According to PBEsol, Zr on Cu's site at the 1/2⟨110⟩ edge dislocation in cubic copper (Fm-3m) (slip vector 1/2⟨110⟩ on (111), line sense along ⟨112⟩, one defect per 8.7 Å of dislocation length) (remark: the same calculation in r2SCAN missed its lab check) has an E$_b$ to the dislocation, positive if attractive of 0.59 eV. At the r2SCAN level, Te on As's site at the Ga core of the 30° Shockley partial in cubic gallium(III) arsenide (F-43m) (Burgers vector 1/6⟨112⟩, line along ⟨110⟩, glide plane (111), core structure: glide set, with its core atoms paired along the line, one defect per 16.0 Å of line) (remark: this method missed its lab check in Si; includes the potential of a charged line, which depends on the cell) shows a segregation energy to the dislocation with E$_F$ at VBM + 0.18 eV, sign chosen so that positive means attraction of 0.43 eV and a segregation energy to the dislocation with E$_F$ at VBM + 0.88 eV, sign chosen so that positive means attraction of 0.43 eV.